1. Co$_2$FeO$_4$ (space group I4$_1$/amd): r²SCAN+U largest local moment 3.73 μ_B, magnetic polarization J 0.32 T, absolute spin polarisation at the Fermi level 100 %, energy of the lowest non-ferromagnetic order relative to the ferromagnetic state -179 meV per magnetic atom [experiment: Co2FeO4 (spinel, Fd-3m): saturation moment per atom = 0.14 μB (0 K)]
2. Cl$_6$MnRu (space group C2): r²SCAN+rVV10 (remark: the magnetic order is undecided) largest local moment 4.04 μ_B, magnetic polarization J 0.19 T, absolute spin polarisation at the Fermi level 100 %, energy of the lowest non-ferromagnetic order relative to the ferromagnetic state 0.0 meV per magnetic atom